Calculated properties

We ran HSEsol on Zn₂InPN₄ (I4̄, #82) and found that its calculated VBM–CBM gap is 2.87 eV.